First-principles data

tetragonal Ni$_{2}$TlS$_{2}$ (nickel thallium sulfide) in I4/mmm, (100) facet, 3.7 Å thick layer
functional: DFT-LDA
electronic DOS in a window of about ±0.2 eV centered on the Fermi energy: 0.636 states/eV per atom

monoclinic Ca$_{2}$WN$_{2}$ (calcium tungsten nitride) in C2/m
functional: RPBE
electronic DOS in a window of about ±0.2 eV centered on the Fermi energy: 0.406 states/eV per atom

rhombohedral GeGa$_{2}$Te$_{4}$ in R3m, nanosheet, thickness 1 layer
functional: rev-vdW-DF2
remark: doubtful: the k-mesh, or the interpolation on it, may be too coarse
electronic DOS in a window of about ±0.2 eV centered on the Fermi energy: 0.226 states/eV per atom

Ru2GeSi in P4/mmm, (110) surface, 4.2 Å film
functional: DFT (PBEsol)
electronic DOS in a window of about ±0.2 eV centered on the Fermi energy: 0.892 states/eV per atom